DFT-r2SCAN gives anatase TiO2 (I41/amd) with Ce/(Ce+Ti) = 6.25% (1.8×10²¹ cm⁻³) (periodic dopants in charge state q = 0, undoped lattice parameters from r2SCAN) (remark: not checked against measurements) a mean lattice strain Δa/a on cell relaxation of 1.118 %, a c-axis lattice strain upon cell relaxation of 1.989 %, a basal-plane strain upon cell relaxation of 0.682 %, a dopant lattice expansion coefficient β = (Δa/a)/N of 6.11 Å3 and a theoretical lattice-strain contribution to the doping-induced band gap change of 0.010 eV.
DFT-r2SCAN predicts that P-4m2 Si3Ge with 7.5×10²⁰ S atoms/cm³ occupying 6.25% of the Ge positions (ordered alloy host at its undoped r2SCAN lattice constants, with a periodic neutral impurity array) (remark: not checked against measurements) has a mean lattice strain Δa/a on cell relaxation of -0.082 %, a c-axis lattice strain upon cell relaxation of 0.084 %, a basal-plane strain upon cell relaxation of -0.165 %, a dopant lattice expansion coefficient β = (Δa/a)/N of -1.08 Å3 and a theoretical lattice-strain contribution to the doping-induced band gap change of -0.018 eV.
DFT-r2SCAN predicts that P-4m2 GaAlAs2 with 6.8×10²⁰ Zn atoms/cm³ occupying 6.25% of the Ga positions (ordered alloy host at its undoped r2SCAN lattice constants, with a periodic neutral impurity array) (remark: not checked against measurements) has a mean lattice strain Δa/a on cell relaxation of -0.020 %, a c-axis lattice strain upon cell relaxation of 0.014 %, a basal-plane strain upon cell relaxation of -0.037 %, a dopant lattice expansion coefficient β = (Δa/a)/N of -0.29 Å3 and a theoretical lattice-strain contribution to the doping-induced band gap change of 0.001 eV.
DFT-r2SCAN gives Zn2SnO4 (P4122) with Ce/(Ce+Sn) = 6.25% (7.7×10²⁰ cm⁻³) (periodic dopants in charge state q = 0, undoped lattice parameters from r2SCAN) (remark: not checked against measurements) a mean lattice strain Δa/a on cell relaxation of 0.203 %, a c-axis lattice strain upon cell relaxation of 0.226 %, a basal-plane strain upon cell relaxation of 0.192 %, a dopant lattice expansion coefficient β = (Δa/a)/N of 2.63 Å3 and a theoretical lattice-strain contribution to the doping-induced band gap change of -0.026 eV.
DFT-r2SCAN predicts that rutile-phase GeO2 (space group P42/mnm) with 2.08% of the Ge atoms replaced by Hf (7.5×10²⁰ cm⁻³) (periodic dopants in charge state q = 0, undoped lattice parameters from r2SCAN) (remark: not checked against measurements) has a mean lattice strain Δa/a on cell relaxation of 0.237 %, a c-axis lattice strain upon cell relaxation of 0.277 %, a basal-plane strain upon cell relaxation of 0.218 %, a dopant lattice expansion coefficient β = (Δa/a)/N of 3.18 Å3 and a theoretical lattice-strain contribution to the doping-induced band gap change of -0.100 eV.
DFT-r2SCAN predicts that CdTe (F-43m) with Br on 1.56% of the Te sites (2.3×10²⁰ cm⁻³) (periodic array of neutral dopants, at the undoped r2SCAN+rVV10 lattice) (remark: not checked against measurements) has a mean lattice strain Δa/a on cell relaxation of 0.101 %, a dopant lattice expansion coefficient β = (Δa/a)/N of 4.46 Å3 and a theoretical lattice-strain contribution to the doping-induced band gap change of -0.010 eV.
DFT-r2SCAN gives wurtzite CdSe, space group P6₃mc (No. 186), doped with Al at 2.78% of the Cd sites (4.9×10^20 cm^-3) (periodic doping with neutral atoms, cell held at the pristine r2SCAN+rVV10 size and shape) (remark: not checked against measurements) a mean lattice strain Δa/a on cell relaxation of -0.038 %, a c-axis lattice strain upon cell relaxation of 0.074 %, a basal-plane strain upon cell relaxation of -0.094 %, a dopant lattice expansion coefficient β = (Δa/a)/N of -0.78 Å3 and a theoretical lattice-strain contribution to the doping-induced band gap change of -0.001 eV.
DFT-r2SCAN predicts that R3m-phase InGaZnO4 doped on the In site at Pb/(Pb + In) = 11.1 at.% (1.4×10²¹ Pb atoms/cm³) (crystalline, separate Ga and Zn layers, periodic dopants (q = 0), cell fixed to the undoped r2SCAN lattice) (remark: not checked against measurements) has a mean lattice strain Δa/a on cell relaxation of 0.334 %, a c-axis lattice strain upon cell relaxation of 0.131 %, a basal-plane strain upon cell relaxation of 0.435 %, a dopant lattice expansion coefficient β = (Δa/a)/N of 2.45 Å3 and a theoretical lattice-strain contribution to the doping-induced band gap change of -0.034 eV.
DFT-r2SCAN predicts that diamond (Fd-3m) with 1.56% of the C atoms replaced by Te (2.8×10²¹ cm⁻³) (r2SCAN cell size and shape kept as before doping, periodically spaced neutral dopants, local point group 3m) (remark: another form is close in energy, and other methods may prefer it) has a mean lattice strain Δa/a on cell relaxation of 1.795 % and a dopant lattice expansion coefficient β = (Δa/a)/N of 6.48 Å3.
DFT-r2SCAN predicts that S_P-doped InAlP2 (P-4m2) at 3.12% site fraction, 6.8×10²⁰ S/cm³ (ordered alloy host at its undoped r2SCAN lattice constants, with a periodic neutral impurity array) (remark: not checked against measurements; rough, as the carriers share unlike valleys) has a mean lattice strain Δa/a on cell relaxation of -0.016 %, a c-axis lattice strain upon cell relaxation of 0.310 %, a basal-plane strain upon cell relaxation of -0.179 %, a dopant lattice expansion coefficient β = (Δa/a)/N of -0.24 Å3 and a theoretical lattice-strain contribution to the doping-induced band gap change of -0.018 eV.
DFT-r2SCAN gives Ge_P-doped InAlP2 (P-4m2) at 3.12% site fraction, 6.8×10²⁰ Ge/cm³ (ordered alloy host at its undoped r2SCAN lattice constants, with a periodic neutral impurity array) (remark: not checked against measurements) a mean lattice strain Δa/a on cell relaxation of 0.160 %, a c-axis lattice strain upon cell relaxation of 0.498 %, a basal-plane strain upon cell relaxation of -0.008 %, a dopant lattice expansion coefficient β = (Δa/a)/N of 2.36 Å3 and a theoretical lattice-strain contribution to the doping-induced band gap change of -0.009 eV.
DFT-r2SCAN gives BAs (F-43m) with Te on 1.56% of the As sites (5.7×10²⁰ cm⁻³) (periodic array of neutral dopants, at the undoped r2SCAN lattice) (remark: not checked against measurements) a mean lattice strain Δa/a on cell relaxation of 0.160 %, a dopant lattice expansion coefficient β = (Δa/a)/N of 2.80 Å3 and a theoretical lattice-strain contribution to the doping-induced band gap change of 0.005 eV.